First-principles data

Task: estimate the DFT-r2SCAN result for Sn-119 Mossbauer data on Sr2Au2Sn3 (Cmcm).
Answer: mean IS (vs. CaSnO3 or SnO2) 1.99 mm/s

Q: What does DFT-r2SCAN give for Sr3AgO4 (P4/mmm)?
A: The dNN(Sr–O) is 2.34 angstrom and the dNN(Ag–O) is 2.36 angstrom.

Task: estimate the DFT-r2SCAN result for CePaSe2 (R-3m).
Answer: magnetization M 0.08 μ_B/atom

Task: estimate the DFT-r2SCAN result for ZrCu6Si2 (P4/mmm).
Answer: single-crystal elastic constant C11 214 GPa, single-crystal elastic constant C12 103 GPa, single-crystal elastic constant C13 147 GPa, single-crystal elastic constant C33 192 GPa, single-crystal elastic constant C44 90.3 GPa and single-crystal elastic constant C66 71.1 GPa

Task: estimate the DFT-r2SCAN result for ordered BaAu2In0.5Al1.5 (P-4m2).
Answer: PDOS(EF) of barium 5d orbitals per eV per atom of Ba 0.77, PDOS(EF) of gold 5d orbitals per eV per atom of Au 0.097, PDOS(EF) of indium 5s orbitals per eV per atom of In 0.033, PDOS(EF) of indium 5p orbitals per eV per atom of In 0.61 and PDOS(EF) of aluminum 3p orbitals per eV per atom of Al 0.79

Q: What does DFT-r2SCAN give for Pd3Pt3Al2 (Pmmm)?
A: The real part of the dielectric function at 633 nm is 1.0 and the ε″(633 nm) is 36.

Task: estimate the r2SCAN shifted to the HSE06 gap result for AgCuIn2S4 (I-42m).
Answer: zero-frequency electronic refractive index 2.65, high-frequency dielectric constant 7.00, refractive index at 589 nm 2.69, birefringence Δn at long wavelengths 0.068, double refraction for 589 nm light 0.194 and direct optical absorption onset E_onset at 1 μm⁻¹ 1.10 eV

Q: What does DFT-r2SCAN give for CrOSe (C2/m)?
A: The splitting between the top valence band and the next same-spin band is 0.29 eV.

Task: estimate the DFT-r2SCAN result for ScZr2Al (I4/mmm).
Answer: electronic density of states at the Fermi level N(EF) 0.84 per eV per atom

Task: estimate the DFT-r2SCAN result for Ti3CoZn2 (P4/mmm).
Answer: electronic density of states at the Fermi level N(EF) 0.50 per eV per atom

Q: What does DFT-r2SCAN give for Cu5ZnGa2 (I4/mmm)?
A: The unscreened intraband plasma energy is 8.11 eV, the minimum Drude plasma frequency over polarization directions is 7.53 eV, the lowest bulk plasmon energy is 14.09 eV, the plasmonic quality factor −ε1/ε2 at 633 nm is 0.52, the solar-weighted absorptance of an optically thick sample is 25 % and the visible light transmittance of a 10 nm film is 23 %.

Q: What does DFT-r2SCAN give for CaNb2Ga4 (I4/mmm)?
A: The R(450 nm) is 43 %, the R(550 nm) is 47 %, the R(633 nm) is 45 % and the R(650 nm) is 44 %.

Task: estimate the r2SCAN+U result for CaZrV2O7 (C2).
Answer: μ_V 0.78 μ_B

Task: estimate the DFT-r2SCAN result for VFe4Sn (F-43m).
Answer: magnetization M 1.44 μ_B/atom

Task: estimate the r2SCAN+rVV10 result for K2CeBr2Cl4 (C2/m).
Answer: bulk modulus B 14 GPa

Task: estimate the r2SCAN+U result for Ga-1212 Sr2EuCu2GaO7.
Answer: average volume of strontium atoms by Bader partitioning 16.4 Å3, average volume of europium atoms by Bader partitioning 14.2 Å3, average volume of copper atoms by Bader partitioning 9.8 Å3, average volume of gallium atoms by Bader partitioning 9.6 Å3 and average volume of oxygen atoms by Bader partitioning 13.5 Å3

Q: What does r2SCAN+rVV10 shifted to the HSE06 gap give for C13H16Br2Zr (P-1)?
A: The direct optical absorption onset E_onset at 1 μm⁻¹ is 2.95 eV, the calculated absorption onset energy minus bandgap is 0.08 eV, the direct optical absorption onset E_onset at 10 μm⁻¹ is 3.93 eV, the direct optical absorption coefficient α at λ = 589 nm is 0.00 per μm and the ideal solar conversion efficiency of a 0.5 micron thick PV cell without phonon-assisted absorption is 2.8 %.

Q: What does DFT-r2SCAN give for Y3Al11 (Immm)?
A: The wavelength of the reflectance dip is 470 nm and the reflectance at the dip minimum is 64 %.

Q: What does DFT-HSE06 give for C44H24N4 (P-1)?
A: The calculated lowest direct bandgap is 0.86 eV and the calculated electronic band gap Eg with SOC included is 0.73 eV.

Q: What does DFT-r2SCAN give for AgAu (Pmma)?
A: The ε2^inter(0.5 eV) is 57, the ε2^inter(0.75 eV) is 36, the ε2^inter(1 eV) is 18, the ε2^inter(1.25 eV) is 7.7, the ε2^inter(1.5 eV) is 5.1 and the ε2^inter(2 eV) is 2.6.

Q: What does DFT-HSE06 give for NaTiSnCl6 (C2/c)?
A: The max. abs. magnetic moment per Ti atom (within atomic spheres) is 0.83 μ_B.

Task: estimate the DFT-r2SCAN result for Pd2AuAl2 (P4/mbm) (remark: elastically unstable).
Answer: volumetric mass density 10.1 g cm⁻³

Task: estimate the DFT-r2SCAN result for Sc5Al2Bi (I4/mcm).
Answer: real part of the dielectric function at 633 nm -2.1 and ε″(633 nm) 15

Q: What does DFT-r2SCAN give for Sr2Ru2Ga3 (C2/m)?
A: The R(450 nm) is 41 %, the R(550 nm) is 48 %, the R(633 nm) is 54 % and the R(650 nm) is 54 %.

Task: estimate the DFT-r2SCAN result for NbCrGa (Amm2).
Answer: electronic density of states at the Fermi level N(EF) 0.65 per eV per atom

Task: estimate the r2SCAN+rVV10 result for Cs2ScInI6 (Fm-3m).
Answer: formation energy per atom -1.39 eV atom⁻¹

Q: What does r2SCAN+U+rVV10 give for MnGa2Cl8 (C2/m)?
A: The splitting between the top valence band and the next same-spin band is 0.13 eV.

Task: estimate the DFT-r2SCAN result for Rb2KSnF8 (P2/m).
Answer: magnetisation μ0M 0.050 T

Q: What does DFT-r2SCAN give for Cu5Ga (C2/m)?
A: The avg. Bader charge (Cu) is -0.05 e and the avg. Bader charge (Ga) is 0.26 e.

Q: What does DFT-r2SCAN give for Sr2IrIn8 (P4/mmm)?
A: The ε2^inter(0.5 eV) is 84, the ε2^inter(0.75 eV) is 71, the ε2^inter(1 eV) is 57, the ε2^inter(1.25 eV) is 42, the ε2^inter(1.5 eV) is 36 and the ε2^inter(2 eV) is 22.

Task: estimate the r2SCAN+rVV10 result for ordered TaTe1.5Se0.5 (P-6m2).
Answer: occupation n_5d per Ta atom 4.0, mean energy of the filled tantalum 5d states measured from the Fermi level -2.53 eV, occupation n_5s per Te atom 1.8, mean energy of the filled tellurium 5s states measured from the Fermi level -11.16 eV, occupation n_5p per Te atom 4.2 and mean energy of the filled tellurium 5p states measured from the Fermi level -2.84 eV

Q: What does r2SCAN+U shifted to the HSE06 gap give for Na2VOF4 (C2/c)?
A: The direct optical absorption onset E_onset at 1 μm⁻¹ is 4.41 eV, the calculated absorption onset energy minus bandgap is 0.07 eV, the direct optical absorption onset E_onset at 10 μm⁻¹ is 6.84 eV, the direct optical absorption coefficient α at λ = 589 nm is 0.00 per μm and the ideal solar conversion efficiency of a 0.5 micron thick PV cell without phonon-assisted absorption is 0.0 %.